{"compound": "wurtzite CSn(11-20) slab", "system": "H-capped slab of thickness 7.1 Å", "method": "LDA", "surface energy relative to the bulk and H2 molecules [J/m²]": -0.307}